rev-vdW-DF2//r²SCAN+rVV10 gives diamond(111), with one H on each top C atom, after adsorbing 4.6 H per nm² (0.88 nm² cell) (remark: a rebuilt layer, which a real surface needn't reach; r2SCAN+rVV10 missed its lab check on level shifts) a vacuum level shift relative to the unmodified surface, referenced to the electrostatic potential deep in the slab of 0.00 eV. DFT-HSE06 gives a Na–Li defect pair (Na_Zn–Li_Zn) in ZnO (zinc(II) oxide) (charge -1, spin 1/2, about C1 symmetry, nucleus: Zn with 4 O at 1.95 to 1.99 Å, 4.7 Å from the atom with the most spin) (remark: the isotropic part lacks core polarization) a ⁶⁷Zn HFC tensor eigenvalue of least magnitude of -0.61 MHz, a principal component of A(⁶⁷Zn) with the second-largest absolute value of -2.78 MHz and a ⁶⁷Zn HFC tensor eigenvalue of greatest magnitude of -3.07 MHz. rev-vdW-DF2//r²SCAN+rVV10 predicts that the reaction O-H* + MnCp2 → O-Mn(C5H5)* + CpH (first ligand exchange) on hydroxylated alpha-Al2O3 (0001) surface with 15.3 bridging OH groups per square nanometre (A = 1.37 nm² per surface cell) (remark: r2SCAN+rVV10 missed its lab check on barriers; a higher saddle may lie on the way; a spin crossing wasn't calculated; the path ends above the lowest product, and the step's own rise may be far lower; the saddle covers only a later part of the step) has an effective energy barrier including the desorption step (largest climb from any state to any later state) of 2.20 eV. RPBE gives Sc diffusion along the [1-100] symmetric tilt boundary with a (11-21) boundary plane in hcp Ru (remark: the same calculation in r2SCAN missed its lab check) a ΔE for moving the solute from its most stable bulk Ru site to the segregation site (negative = downhill) of -0.54 eV. DFT-r2SCAN gives an O atom (bonded to 3 In; 3.50 Å from the defect) at interstitial H (charge +1; as a hydroxyl; nearest metals In at 2.3 Å, Ga at 2.4 Å, Ga at 2.7 Å, In at 3.0 Å and In at 3.2 Å) in amorphous In-Ga oxide (In:Ga = 2:1) (remark: not checked against measurements; a learned potential made the glass; without the cell's charged background, about 0.2 eV higher per unit of positive charge; with the core hole its sign may differ) an initial-state contribution to the O 1s binding energy shift from the average over O atoms in the defect-free film of -0.29 eV and an initial-state O 1s core-level binding energy shift relative to the same atom in the defect-free structure of -0.05 eV. PBEsol ΔSCF on r²SCAN+rVV10 geometries gives a surface Si atom (bonded to 4 Co and 2 Si, and to Nb of the adsorbate; 1.6 Å below the adsorbate-free surface's top heavy atom) beside reacted NbCl5 (split into Cl3Nb (on Co and Si) and 2 × Cl (on Si)) on uncovered (111) face of CoSi2 with a terminal silicon–cobalt–silicon trilayer (surface concentration Γ = 0.91 nm⁻²) (remark: its lab check passed, but had no case like this; other products may be lower) a BE(Si 2p3/2) relative to the Fermi edge with single-line experimental calibration of 99.50 eV and a Si 2p3/2 core-level shift with respect to the substrate line of -0.08 eV. rev-vdW-DF2 on r²SCAN+rVV10 geometries predicts that the reaction Si-O + NH3 → Si-NH2 + H-O of one molecule with one Si-O bond in SiO2 (amorphous, low density) (mean of representative bonds, n = 3) (remark: the same calculation in r2SCAN+rVV10 missed its lab check on reaction energies; the glass is a bond-switching model) has an energy of the product minus that of the free molecule plus the empty glass of 0.89 eV. ωB97M-V//ωB97X-D3(BJ) gives the gas-phase abstraction Rh(MeCp)(chd) + O → Rh(cyclo[C(CH2)CHCHCHCH])(chd) + OH (chd: 1,3-cyclohexadiene) (remark: this method missed its lab check on activation energies; the saddle lies below the separated products; a far lower saddle may exist) an activation enthalpy at 298 K relative to the separated reactants on the triplet surface of -83.9 kJ mol⁻¹. DFT-PBEsol predicts that the band of the Si-H stretch of SiH bonded to Ge and two Si (one mode per cell) beside the reacting site before the step Si2H6(g) → Si2H5* + H* (at two bonded surface atoms (bare Ge and bare Ge)) on otherwise H-terminated Si(110) (in-plane cell area of 1.3 nm²) has a bond length averaged over the stretching bonds of 1.513 Å. HSE06 at r²SCAN's lattice predicts that a vacancy–B defect pair (V_O–B_Mg) in MgO (magnesia) (charge +1, Cs symmetry, local vibrational mode: the 2nd highest of 2) (remark: its lab check passed, but had no case like this) has a harmonic frequency of 973 cm⁻¹. r²SCAN ΔSCF gives the nearest metal to an H on metal at interstitial H (charge -1) in amorphous In-Ga-Zn oxide (In:Ga:Zn = 5:1:6) (remark: not checked against measurements; a learned potential made the glass; some sites include a lasting rearrangement of the glass; most sites probably have a lower form) a 1σ spread of the In 3d core-level binding-energy shift over 9 sites where that atom is In of 0.20 eV and a 1σ spread of the Zn 2p core-level binding-energy shift over 18 sites where that atom is Zn of 0.24 eV. HSE06 on r²SCAN geometries predicts that an O atom (bonded to 3 In and 1 Zn; 3.67 Å from the defect) at an O vacancy holding one H (charge +1; as H on metal; the missing O was bonded to 3 In; nearest metals In at 1.9 Å, In at 2.0 Å, In at 2.1 Å, Zn at 3.5 Å and In at 3.5 Å) in amorphous ternary oxide containing indium and zinc in a mole ratio of 5 to 1 (remark: such values missed their lab check; a learned potential made the glass) has an oxygen-17 quadrupolar coupling C_Q of 2.19 MHz. r²SCAN with semicore states gives an O atom (bonded to 1 In and 2 Ga at 1.88 to 2.08 Å) in amorphous ternary oxide containing indium and gallium in a mole ratio of 1 to 2 (quenched sample no. 3, free of defects) (remark: such values missed their lab check; a learned potential made the glass) an oxygen-17 quadrupolar coupling C_Q of 4.70 MHz. DFT-r2SCAN predicts that a near-interface N dangling-bond defect (N bonded to two Si) with additional H in Si3N4/Si(001) (at a depth of 0.1 Å in amorphous Si3N4 from interface 2) (remark: one site in one model; shallow levels aren't counted; a lower structure may be missing) has a Fermi-level-independent charge state within the band gap of Si of 0.00 e. r²SCAN+rVV10//rev-vdW-DF2 predicts that NiCl2* ⟶ NiCl* + Cl* on a 8.7 nm⁻² Cl-precovered, Si-terminated NiSi2(111) surface (in-plane cell area 1.15 nm²) (remark: the same calculation in rev-vdW-DF2 missed its lab check on clean surfaces' barriers; the saddle has no imaginary mode on a rigid slab; the surface itself rearranges; any barrier to entering the layer is left out) has a transition-state energy relative to the gas-phase reactant of 0.23 eV. HISS predicts that a Cu–La defect pair (Cu_i–La_Hf) in monoclinic hafnium dioxide (space group P21/c, #14) (total spin moment of 0 μB in the +2 charge state and 1 μB in the +1 charge state, with a metastable structure in the +1 charge state) (remark: the host also self-traps holes; such values missed their lab check) has an Eem^vert (h⁺ capture, initial q = +1) of 0.14 eV and a vertical absorption energy for exciting a valence band electron to the defect at charge +2 of 2.50 eV. r²SCAN on HSE06 geometries gives Hf-site Ag in HfZrO4 (hafnium zirconate) (space group Pc, #7) (polar orthorhombic phase, Hf and Zr in alternate (001) planes, charge +1, spin 1, about C1 symmetry, nucleus: Ag with 5 O at 1.98 to 2.52 Å, part of the defect, 2.52 Å from the atom with the most spin) (remark: transition-metal guests' couplings missed their lab check; a lower, rearranged state exists; the orbital term is left out, and may be large) an axial component b of the ¹⁰⁷Ag hyperfine tensor (A∥ = A_iso + 2b) of -3.22 MHz. HSE06 on r²SCAN geometries predicts that P-site Te in the core of the 30° P-core Shockley partial in InP (indium(III) phosphide) (space group F-43m, #216) (Burgers vector 1/6⟨112⟩, line along ⟨110⟩, glide plane (111), core structure: glide set, with its core atoms paired along the line, one defect per 16.7 Å of line) (remark: the same calculation in r2SCAN missed its lab check in Si; includes the potential of a charged line, which depends on the cell) has a defect–dislocation binding energy for q = +1, positive for attraction of 0.10 eV. DD-PBE0 on HSE06 geometries gives a H–Hf defect pair (H_i–Hf_Al) in AlN (aluminium nitride) (charge -1, spin 1/2, about C1 symmetry, nucleus: Hf with 1 H at 1.86 Å and 4 N at 2.03 to 2.15 Å, part of the defect and with the most spin) a Voronoi spin population of the atom of 0.312 electrons. rev-vdW-DF2 gives Sc in place of one Mo atom 4.1 Å below the Si-terminated Mo3Si(110) surface (remark: this method missed its lab check on pure metals) a formation energy of substitutional Sc on the Mo site (referenced to the elemental solids) of -0.11 eV. RPBE on rescaled r²SCAN geometries gives He trapped at a vacancy of Ti in TiAlN2 (space group I41/amd) (He next to 6 N, one Al atom moved from its own site to a site of Ti) (remark: not checked against measurements; the lone vacancy reconstructs, with one Al atom moved from its own site to a site of Ti) an interstitial He–vacancy binding energy without zero-point correction (positive = attractive) of 3.78 eV and an energy released when the vacancy captures an interstitial He atom (positive if exothermic, with r²SCAN zero-point correction) of 3.82 eV. harmonic transition-state theory on r²SCAN+rVV10//rev-vdW-DF2 predicts that H2O* → OH* + H* on Rh(211) at a MeCp precoverage of 1.7 nm⁻² (in-plane cell area 1.78 nm²) (remark: the same calculation in rev-vdW-DF2 missed its lab check on clean surfaces' barriers; the layer rearranges into a lower form than its reference; the layer has a lower arrangement that the search missed; counts from the reactant's rearranged layer; the slab's lower magnetic state isn't used) has a log10 of the forward rate constant in s⁻¹ at 200 °C of 7.3, a log10 of the forward rate constant in s⁻¹ at 300 °C of 8.2 and a log10 of the forward rate constant in s⁻¹ at 400 °C of 8.9. DD-r²SCAN gives a N–Ti defect pair (N_i–Ti_Si) in 4H-carborundum (space group P63mc, #186) (energetically preferred configuration in each charge state) (remark: not checked against measurements) a (-1/0) CTL above the VBM of 1.61 eV, a pressure coefficient of ε(0/-1) − EV of 12 meV/GPa and a pressure dependence of the (0/-1) level depth below EC, d(EC − ET)/dP of -9 meV/GPa. r²SCAN+rVV10 predicts that a C atom (bonded to 2 H, O and C; one of 4 alike) of intact adsorbed Si(OEt)4 on bare W(110) (coverage 0.88 per nm²) (remark: partly dissociated, with a bond stretched by over 18%; at best metastable, as a reacted form is lower) has a shortest C–H bond of 1.09 Å, a length of the longest carbon–hydrogen bond of 1.10 Å, a d_C-O of 1.45 Å, a r(C-C) of 1.51 Å and a z coordinate relative to the highest non-hydrogen atom of the slab without adsorbate of 3.3 Å.